First-principles data

| crystal | symmetry | system | measured | functional | result |
|---|---|---|---|---|---|
| LaLuTa2O8 | C2 | neutral La-on-Ta antisite (site 1 of 2), 24-atom cell | - | HSE06@PBE | theoretical widest gap near the Fermi level 3.652 eV; theoretical gap between filled and empty levels 1.875 eV; net spin moment of the cell 2 μB; largest spin moment on one atom 0.291 μB |
| GaAl3As4 | No. 38 | neutral F at an interstitial site, supercell of 32 atoms | undoped Ga0.25Al0.75As (alloy, F-43m): band gap = 2.0 eV (300 K, indirect, Schottky barrier photoresponse) | DFT-PBEsol | theoretical widest gap near the Fermi level 1.110 eV; theoretical gap between filled and empty levels 0.000 eV |
| Cd3Hg2S5 | R3m | - | - | hybrid DFT (HSE06) | theoretical widest gap near the Fermi level 1.243 eV; theoretical gap between filled and empty levels 1.243 eV |
| HfSnSSe3 | No. 156 | Se-site Br (site 2 of 3), 8.33% Br doping | - | WC | theoretical widest gap near the Fermi level 0.304 eV; theoretical gap between filled and empty levels 0.000 eV |